Ta5AlP2 (I4/mcm) | r²SCAN | mean Bader basin volume (Ta): 16.0 Å³ | mean Bader basin volume (Al): 14.0 Å³ | mean Bader basin volume (P): 16.1 Å³
SrMg12 (I4/mmm) | r²SCAN | formation energy: -0.03 eV per atom
Ba6La2Fe4O15 (Cc) | HSE | calculated band gap: 3.87 eV
BaNi6Ga4 (P-6m2) | r²SCAN | field gradient Vzz (Ba): 5.81 ×10²¹ V/m² | field gradient's asymmetry (Ba): 0.00 | quadrupole coupling size (Ba): 33.2 MHz | highest NQR line (Ba): 16.6 MHz
ScMgCu2 (Fm-3m) | r²SCAN | calculated band gap: 0.00 eV
HfZrZn2 (P4/mmm) | r²SCAN | formation energy: -0.28 eV per atom
Fe2TiV3(PO4)6 (P1) | r²SCAN+U | magnetisation: 0.35 T
InSn4 (Cmmm) | r²SCAN | reflectance (450 nm): 88 % | reflectance (550 nm): 87 % | reflectance (633 nm): 83 % | reflectance (650 nm): 83 %